{"formula": "In5As3SO2", "sg": "Pmm2", "case": "uniaxially strained by -1.6% along [100]", "xc": "OFR2", "calculated energy band gap [eV]": 0.00}
{"formula": "CdSnAs2", "sg": "P-4m2", "case": "-1.2% biaxial strain in the (001) plane", "xc": "DFT-LDA", "calculated energy band gap [eV]": 0.00, "experiment": "unstrained CdSnAs2 (I-42d): band gap = 0.27 eV (300 K, reflectance spectra)"}
{"formula": "NiAs-type MgSe", "sg": "P63/mmc", "case": "+3% biaxial strain in the (0001) plane, other dimensions held", "xc": "HSE06 hybrid DFT", "calculated energy band gap [eV]": 2.86, "experiment": "unstrained MgSe (zincblende, F-43m): band gap = 4.0 eV"}
{"formula": "PtCuIn4", "sg": "I422", "xc": "r²SCAN+rVV10", "calculated energy band gap [eV]": 0.00}
{"formula": "GeN2", "sg": "Pa-3", "case": "with the lattice vectors of SiN2", "xc": "SCAN", "calculated energy band gap [eV]": 4.64}
{"formula": "In2B4As3N3", "sg": "P3m1", "xc": "HSE06 hybrid DFT", "calculated energy band gap [eV]": 0.00}
{"formula": "GaAl3As4", "sg": "P-43m", "xc": "r2SCAN meta-GGA", "calculated energy band gap [eV]": 1.51, "experiment": "Ga0.25Al0.75As (alloy, F-43m): band gap = 2.0 eV (300 K, indirect, Schottky barrier photoresponse)"}
{"formula": "ordered W0.5Mo2.5Pt", "sg": "P-4m2", "xc": "optB88-vdW", "calculated energy band gap [eV]": 0.00}
{"formula": "TlAuI2", "sg": "C2/m", "case": "uniaxially strained by +1% along [001]", "xc": "HSE06 hybrid DFT", "calculated energy band gap [eV]": 2.47}
{"formula": "HfTi2Au2NiAl3", "sg": "Amm2", "case": "with the lattice vectors of HfTi2Rh2NiAl3", "xc": "HSE06 hybrid DFT", "calculated energy band gap [eV]": 0.00}
{"formula": "K2NaNbO4", "sg": "I-4", "xc": "RS-DDH", "calculated energy band gap [eV]": 7.23}
{"formula": "Li3PSe4", "sg": "P-43m", "xc": "B1WC", "calculated energy band gap [eV]": 3.24}
{"formula": "antiperovskite La3CSn", "xc": "HSE06 hybrid DFT", "calculated energy band gap [eV]": 0.00}
{"formula": "ZrNb", "sg": "P4/nmm", "xc": "vdW-DF-cx", "calculated energy band gap [eV]": 0.00}
{"formula": "LuGaSe2", "sg": "R-3m", "xc": "r²SCAN50", "calculated energy band gap [eV]": 3.17}
{"formula": "InGa2Sn", "sg": "Fm-3m", "xc": "LAK", "calculated energy band gap [eV]": 0.00}
{"formula": "Ca4SbCl5", "sg": "Immm", "xc": "r²SCANh", "calculated energy band gap [eV]": 2.12}
{"formula": "Mg3Zn4O7", "sg": "R3m", "case": "(0001)-plane biaxial strain: +3%", "xc": "TASK", "calculated energy band gap [eV]": 2.64}
{"formula": "ordered Rb0.5K0.5AuSe", "sg": "P-3m1", "case": "with the lattice vectors of RbKAg2Se2", "xc": "r2SCAN meta-GGA", "calculated energy band gap [eV]": 0.00}
{"formula": "SrAl2S4", "sg": "Cccm", "xc": "HSE06 hybrid DFT", "calculated energy band gap [eV]": 5.01}
{"formula": "Li5PS", "sg": "P4/mmm", "xc": "DD-r²SCANH", "calculated energy band gap [eV]": 2.77}
{"formula": "Lu3CuO6", "sg": "P-1", "case": "[100] axis strained by +3%, remaining dimensions unchanged", "xc": "DD-r²SCANH+SOC", "calculated energy band gap [eV]": 2.25}
{"formula": "Ta2GaC MAX phase", "sg": "P63/mmc", "case": "-2.4% biaxial strain in the (0001) plane", "xc": "HISS+SOC", "calculated energy band gap [eV]": 0.00}
{"formula": "ordered Ca2PCl0.5Br0.5", "sg": "P2/m", "case": "with the lattice vectors of Sr4P2ClBr", "xc": "WC", "calculated energy band gap [eV]": 1.76}